Ta2Ru4NiPt (P4/mmm), using the Ta2Ru4CoNi cell parameters; GGA-PBEsol; mean density of states in a window of roughly ±0.2 eV centred on EF 0.780 states/eV per atom
Sn3Mg2SeTe4 (R3m); r²SCAN; mean density of states in a window of roughly ±0.2 eV centred on EF 0.013 states/eV per atom
BaAg2GeSe4 (I-42m); LDA; mean density of states in a window of roughly ±0.2 eV centred on EF 0.018 states/eV per atom
Y3PdIn5 (P-62m), under uniaxial strain of -1.5% in the [1-100] direction; optPBE-vdW; mean density of states in a window of roughly ±0.2 eV centred on EF 0.324 states/eV per atom
NiAgCuAl (Pmmm), +1% (001) biaxial strain; r²SCAN; mean density of states in a window of roughly ±0.2 eV centred on EF 0.407 states/eV per atom; average vF 6.148 10⁵ m/s; E_strained − E_unstrained 1.674 meV per atom; average of the two in-plane principal stresses (tension taken as positive) 2.005 GPa
PdIn5 (P4/mmm); OFR2; mean density of states in a window of roughly ±0.2 eV centred on EF 0.385 states/eV per atom
UAsTe (P4/nmm), +3% (001) biaxial strain; AM05+SOC; mean density of states in a window of roughly ±0.2 eV centred on EF 1.893 states/eV per atom; highest spin moment of any atom 1.625 μ_B; largest absolute orbital contribution to an atom's magnetic moment 2.796 μ_B [lab value: unstrained UAsTe (UGeTe type, I4/mmm): ordered moment 1.6 μB (for U)]
NbMoPtAl5 (Pmm2); BEEF-vdW; mean density of states in a window of roughly ±0.2 eV centred on EF 0.453 states/eV per atom
Sn3Ge (I-42d); HSE; mean density of states in a window of roughly ±0.2 eV centred on EF 0.420 states/eV per atom
AgMnF3 (Pm-3m); LDA; mean density of states in a window of roughly ±0.2 eV centred on EF 0.214 states/eV per atom; spin polarization near the Fermi level 69.96 %; highest spin moment of any atom 3.943 μ_B; Hill shear modulus 21.34 GPa; Hill-averaged Young's modulus 60.19 GPa; C11 166.9 GPa
Ca2Ni3 (P-3m1), using the Sr2Ni3 cell parameters; r²SCAN; mean density of states in a window of roughly ±0.2 eV centred on EF 0.892 states/eV per atom
CdOsF6 (R-3); v2-sregTM (remark: doubtful: the average over energy may be far from the value at the Fermi level itself, and can even change the other way); mean density of states in a window of roughly ±0.2 eV centred on EF 0.640 states/eV per atom
CuCo3Al2 (P4/mmm); HSE; mean density of states in a window of roughly ±0.2 eV centred on EF 0.254 states/eV per atom; spin polarization near the Fermi level -19.10 %; highest spin moment of any atom 1.627 μ_B
MgZrNi4 (F-43m); r²SCAN; mean density of states in a window of roughly ±0.2 eV centred on EF 0.578 states/eV per atom; Hill shear modulus 77.30 GPa; Hill-averaged Young's modulus 200.8 GPa; C11 243.8 GPa; C12 127.6 GPa; C44 93.58 GPa
Ti5Ru3 (P4/mmm), ε_biax = +2.4% in the (100) plane, all other strains zero; SCAN; mean density of states in a window of roughly ±0.2 eV centred on EF 0.793 states/eV per atom
CuAl2-type dichromium boride, +1% (001) biaxial strain; WC; mean density of states in a window of roughly ±0.2 eV centred on EF 0.921 states/eV per atom
MnNi2Al (P4/mmm); vdW-DF2; mean density of states in a window of roughly ±0.2 eV centred on EF 0.484 states/eV per atom; average vF 3.883 10⁵ m/s; spin polarization near the Fermi level -37.14 %; highest spin moment of any atom 3.204 μ_B
HgTaNi2 (P4/mmm); optB86b-vdW; mean density of states in a window of roughly ±0.2 eV centred on EF 0.468 states/eV per atom; average vF 4.000 10⁵ m/s
TiWMoCo (Imm2); LDA; mean density of states in a window of roughly ±0.2 eV centred on EF 1.211 states/eV per atom; average vF 2.873 10⁵ m/s; highest spin moment of any atom 0.000 μ_B
Hf4Si2CN (P-3m1); optB88-vdW; mean density of states in a window of roughly ±0.2 eV centred on EF 0.360 states/eV per atom
Pt5Ag (P-62m); r²SCAN; mean density of states in a window of roughly ±0.2 eV centred on EF 1.545 states/eV per atom; Hill shear modulus 48.25 GPa; Hill-averaged Young's modulus 135.0 GPa; C11 300.5 GPa; C12 187.5 GPa; C13 175.5 GPa
FeIr6Cu (P4/mmm), under uniaxial strain of -3.6% in the [110] direction; r²SCAN; mean density of states in a window of roughly ±0.2 eV centred on EF 0.993 states/eV per atom; spin polarization near the Fermi level 2.95 %; highest spin moment of any atom 3.195 μ_B; E_strained − E_unstrained 23.96 meV per atom; longitudinal stress in uniaxial tension (+) or compression (−) -16.14 GPa
CaCu3Si2 (P6/mmm); r²SCAN; mean density of states in a window of roughly ±0.2 eV centred on EF 0.344 states/eV per atom
Hg2ZnTe3 (Immm), using the Cd2ZnTe3 cell parameters; HSE; mean density of states in a window of roughly ±0.2 eV centred on EF 0.466 states/eV per atom